Computed values

| Compound | Functional | Remark | Common logarithm of the pseudo-unimolecular rate constant in s⁻¹ at 200 °C with the co-reactant at 100 Pa | Common logarithm of the pseudo-unimolecular rate constant in s⁻¹ at 300 °C with the co-reactant at 100 Pa | Common logarithm of the pseudo-unimolecular rate constant in s⁻¹ at 400 °C with the co-reactant at 100 Pa |
|---|---|---|---|---|---|
| gas-phase reaction GaMe3 + H2O → GaMe2(OH) + CH4 | transition-state theory on PBE0-D3(BJ) | not checked against measurements; the barrier from the reactants' complex may be much higher | -1.8 | -1.0 | -0.4 |